Calculated properties

Formula, Symmetry, Functional, Elastic constant C44 [GPa], Poisson's ratio (Hill average), Longitudinal speed of sound in a polycrystal [km/s], Transverse speed of sound in a polycrystal [km/s], Elastic Debye temperature [K]
BaCuAl6 intermetallic, P4/mmm, PET-OMAD-S (machine-learned potential), 41.46, 0.245, 5.474, 3.180, 386.9